First-principles data

compound; system; method; remark; Ni 2p3/2 core-level binding energy (CLBE, Fermi-level reference, aligned to one measured peak) [eV]
bare NiSi (010) substrate (Pnma axes, b < a, c); "surface Ni atom (bonded to 5 Si, and to I of the adsorbate; 0.3 Å above the adsorbate-free surface's top heavy atom) beside intact adsorbed HI, adsorbate coverage of 0.89 per nm²"; r²SCAN ΔSCF on r²SCAN+rVV10 geometries; "its lab check passed, but had no case like this; the thin slab distorts; the surface is metastable, as it has a lower form; its calibration, in a metal, may not carry over; at best metastable, as a reacted form is lower"; 852.75